Calculated properties

With DFT (PBEsol), we obtain for the band of the O-H stretch of OH bonded to Ga (2 modes per cell) at the reacting site before the step O-H* + O-AlCl2* → (O)2AlCl* + HCl (earlier: AlCl3 monomer binds at O-H and loses Cl as HCl) on amorphous InGaZnO₄ surface model (OH coverage = 6.9 nm⁻²) (1.2 nm² supercell) (remark: not checked against measurements; one small patch, and a learned potential made the glass; other bonds also changed, which the equation doesn't show; rough, from few k-points) an IR intensity per cell summed over both in-plane directions of 95 km/mol.

With rev-vdW-DF2, we obtain for the band of the N-H stretch of hydrogen-bonded NH2 bonded to Hf and Si (the higher in wavenumber of 2 such; one mode per cell) at the reacting site after the step N-HfCl(NH2)2* + NH3 → N-Hf(NH2)3* + HCl (earlier: HfCl4 binds at N-H and loses Cl as HCl, then NH3 replaces the grafted group's Cl with NH2, releasing HCl (twice)) on β-Si₃N₄(0001) with 6.0 NH₂/nm² and 6.0 NH/nm² (1.5 nm² supercell) (remark: not checked against measurements; the product may have lower forms) a per-cell infrared absorption intensity for light polarized normal to the surface of 29 km/mol.

With rev-vdW-DF2, we obtain for the band of the rock of CH3 bonded to C (mixed with the rock of CH2 bonded to C and O; the 3rd highest in wavenumber of 3 such; 3 modes per cell) at the reacting site after the step O-H* + Hf(OEt)4 → O-Hf(OEt)3* + EtOH on alpha-cristobalite SiO₂ (101) surface carrying 4.9 × 10¹⁴ single silanols/cm² (1.6 nm² supercell) (remark: not checked against measurements; the product may have lower forms) a per-cell infrared absorption intensity for light polarized normal to the surface of 0.4 km/mol.

Calculations on the band of the rock of CH3 bonded to C (the highest in wavenumber of 3 such; one mode per cell) at the reacting site after the step AlMe2(OiPr) → AlMe(OiPr)* + Me* on uncovered (110) face of molybdenum (1.1 nm² supercell) with DFT (PBEsol) (remark: not checked against measurements; the product may have lower forms) yield a per-cell infrared absorption intensity for light polarized normal to the surface of 3.8 km/mol.

With DFT (PBEsol), we obtain for the band of the Hf-O stretch of OH bonded to two Hf (mixed with the bend of OH bonded to two Hf; the higher in wavenumber of 2 such; one mode per cell) at the reacting site before the step O-H* + O-HfCl3* → (O)2HfCl2* + HCl (earlier: HfCl4 binds at O-H and loses Cl as HCl) on hydroxylated monoclinic HfO₂(1̄11) with terminal and bridging OH densities of 2.3 and 2.3 nm⁻² respectively (1.3 nm² supercell) (remark: not checked against measurements; less sure, as it couples to atoms that were held) a per-cell infrared absorption intensity for light polarized normal to the surface of 0.4 km/mol.

Calculations on the band of the Si-H stretch of SiH bonded to three Si (2 modes per cell) at the reacting site after the step Ga(CH3)3(g) → Ga(CH3)2* + CH3* (at two bonded surface atoms (bare Si and bare Si)) on Si(110) slab with H atoms on the remaining surface sites (1.3 nm² supercell) with r²SCAN+rVV10 (remark: not checked against measurements; the product may have lower forms) yield a per-cell infrared absorption intensity for light polarized normal to the surface of 20 km/mol.

With rev-vdW-DF2, we obtain for the band of the antisymmetric deformation of CH3 bonded to Si (6 modes per cell) at the reacting site before the step SiMe3* → SiMe2* + Me* (earlier: SiMe3(NMe2) dissociates at its bond to NMe2) on uncovered (111) face of iridium (1.0 nm² supercell) (remark: not checked against measurements) a per-cell infrared absorption intensity for light polarized normal to the surface of 1.4 km/mol.

Calculations on the band of the Mo-O stretch of O bonded to Mo (one mode per cell) at the reacting site after the step MoO2Cl2 → MoO2Cl* + Cl* on uncovered (111) face of platinum (1.1 nm² supercell) with DFT (PBEsol) (remark: not checked against measurements; the product may have lower forms) yield a per-cell infrared absorption intensity for light polarized normal to the surface of 19 km/mol.

With r²SCAN+rVV10, we obtain for the band of the torsion of OH bonded to Mo (mixed with the bend of OH bonded to two Al; antisymmetric Al-O stretch of OH bonded to two Al; one mode per cell) at the reacting site after the step O-MoF5* + H2O → O-MoF4(OH)* + HF (earlier: MoF6 binds at O-H and loses F as HF) on hydroxylated α-Al2O3(0001), with 15.3 bridging OH per nm² (1.4 nm² cell) (remark: not checked against measurements; the product may have lower forms; less sure, as it couples to atoms that were held) a per-cell infrared absorption intensity for light polarized normal to the surface of 4.3 km/mol.

With rev-vdW-DF2, we obtain for the band of the umbrella of CH3 bonded to Pt (2 modes per cell) at the reacting site after the step Pt(MeCp)Me3 → Pt(MeCp)Me2* + Me* on Ru(0001) surface with a (2×2) overlayer of O in hcp hollows at 0.25 ML coverage (1.0 nm² supercell) (remark: not checked against measurements; the product may have lower forms) a per-cell infrared absorption intensity for light polarized normal to the surface of 0.4 km/mol.

Calculations on the band of the bend of OH bonded to Mo and Zn (mixed with the Mo-O stretch of OH bonded to Mo and Zn; the lower in wavenumber of 2 such; one mode per cell) at the reacting site after the step O-H* + MoO2Cl2 → O-MoO2Cl* + HCl on ZnO(0001) (wurtzite, hydroxylated, bridging OH 5.6/nm²) (1.1 nm² supercell) with r²SCAN+rVV10 (remark: not checked against measurements; the slab has an unscreened polarization field; the product may have lower forms) yield a per-cell infrared absorption intensity for light polarized normal to the surface of 20 km/mol.

Calculations on the band of the bend of OH bonded to three La (the highest in wavenumber of 3 such; one mode per cell) at the reacting site after the step O-HfCl3* + H2O → O-HfCl2(OH)* + HCl (earlier: HfCl4 binds at O-H and loses Cl as HCl) on hydroxylated h-La₂O₃(0001) (10.0 OH nm⁻²) (1.2 nm² supercell) with DFT (PBEsol) (remark: not checked against measurements; one of several forms of this termination; the product may have lower forms) yield a per-cell infrared absorption intensity for light polarized normal to the surface of 0.3 km/mol.

Calculations on the band of the rock of CH3 bonded to Si (the highest in wavenumber of 3 such; 3 modes per cell) at the reacting site after the step Ge-H* + SiMe3(NMe2) → Ge-SiMe3* + HNMe2 on hydrogen-terminated germanium (111) with one hydrogen atom on every surface atom (1.2 nm² supercell) with DFT (PBEsol) (remark: not checked against measurements; the product may have lower forms) yield a per-cell infrared absorption intensity for light polarized normal to the surface of 74 km/mol.